Computed values

At the r2SCAN+U level, PuTiF7 (space group #4) shows a volume per atom of 15.3 Å^3/atom.